- CdHg3Te4 (space group Amm2), +3.6% shear strain between [001] and [100]: PBEsol energy relative to the unstrained cell 2.687 meV/atom, shear stress 0.722 GPa
- Al3Ni2Ti (space group P4/mmm): LDA density of states within about 0.2 eV of the Fermi level 0.559 states/eV per atom
- Sn2Hf2Te5S3 (space group P1): r2SCAN+D3(BJ) density 6.111 g/cm³, mean distance to the nearest neighbour 2.617 Å, lattice constant a 6.750 Å, lattice constant b 7.525 Å, lattice constant c 7.935 Å, mean distance from S to its 3 nearest neighbours 2.603 Å
- TiPb2Se2S2 (space group Fmm2): r²SCAN volume 31 Å³/atom
- Mg2RuSc2 (space group I4/mmm): PBEsol energy of formation -0.3 eV/atom
- ZnRu2W (space group Fm-3m), under 5 GPa: r²SCAN volume 14 Å³/atom
- chlorine monofluoride (space group P2_1/c): B1WC calculated smallest direct gap 3.671 eV
- diindium selenide (space group P-3m1), biaxial ε_∥ = -0.5%, (11-20) plane: HSEsol (remark: without LO-TO splitting) top optical phonon 131 cm-1
- Sn3AgEu (space group I4mm): HSE06 lowest optical phonon at the zone centre (negative if imaginary) 39.35 cm⁻¹
- Ti2Au2Cu2InAl (space group P-4m2): PET-OMat-S (machine-learned potential) volume 16 Å³/atom
- ZnCd3Se4 (space group P3m1), lattice fixed to that of Cd3ZnS4: GW (G0W0@HSE06) calculated smallest direct gap 2.231 eV
- CdMg4Se5 (space group R3m): PET-MAD-S 1.6 (machine-learned potential) shear modulus (Hill average) 17.32 GPa, Young's modulus (Hill average) 46.34 GPa, elastic constant C11 75.88 GPa, elastic constant C12 36.15 GPa, elastic constant C13 31.18 GPa, elastic constant C33 80.69 GPa
- Hg2Mg2SSe3 (space group P3m1): r²SCAN volume 27 Å³/atom
- Sc2C (space group P-3m1), +0.5% biaxial strain in the (0001) plane: PET-OMat-S (machine-learned potential) volume 18 Å³/atom
- Cs2SeI4 (space group I4/mmm), biaxial ε_∥ = +1.5%, (001) plane: LDA volume 46 Å³/atom
- ZrCu2Sn (space group Fm-3m): vdW-DF-C09 energy of formation -0.2 eV/atom
- SnAl2MgO6 (space group P-3m1): r2SCAN+D3(BJ) volume 11 Å³/atom
- Al3InN3As (space group Pm): r²SCAN energy of formation -0.8 eV/atom
- Ag10PtAu (space group Fmmm), +1.5% biaxial strain in the (100) plane: MACE-MPA-0 (machine-learned potential) (remark: without LO-TO splitting) top optical phonon 150 cm-1
- aluminium thiophosphate (space group I-4): PBEsol elastic constant C13 23.67 GPa, elastic constant C33 40.74 GPa, elastic constant C44 27.05 GPa, Poisson's ratio (Hill average) 0.230, longitudinal speed of sound in a polycrystal 4.448 km/s, transverse speed of sound in a polycrystal 2.635 km/s
- GaAs (space group P63/mmc): LDA calculated band gap 0.0 eV; vs measured: GaAs (phase not stated): band gap 1.43 eV (E0 gap)
- Al3InP2As2 (space group R3m), biaxial ε_∥ = +1%, (0001) plane: PBEsol+D3(BJ) calculated band gap 1.2 eV
- RhVGe (space group F-43m): LDA bulk modulus 198 GPa
- HgCd3Te4 (space group R3m), under 0.5 GPa: HSE06 calculated band gap 1.0 eV; vs measured: Cd0.75Hg0.25Te (alloy, F-43m): optical gap 1.03 eV (film, electrodeposited, annealed at 300 C, optical absorption)